Calculated properties

| Crystal | Symmetry | System | Functional | Remark | Surface energy σ [J/m2] |
|---|---|---|---|---|---|
| (110)-oriented AgPdSc2 surface | Fm-3m | 4.7 Å film | vdW-DF3-opt2 | doubtful: it includes the strain energy of another functional's geometry | 1.29 |
| (101)-oriented Ir8Pt surface | I4/mmm | 10.4 Å film | hybrid DFT (HSE06) | doubtful: it includes the strain energy of another functional's geometry | 3.15 |